Within v2-sregTM, a Sc<sub>3</sub>Ir<sub>2</sub>Zn(101) slab in No. 123 (9.1-Å-thick slab) is found to have a work function of 3.71 eV.
A neutral Bi-on-Sr antisite (BiSr) (3-fold site) in Sr<sub>8</sub>PtBi<sub>5</sub> in No. 82 (pure-element reservoirs, 28-atom supercell) was studied in HSE (remark: doubtful: it includes the strain energy of another functional's geometry), where its formation energy equals 1.55 eV.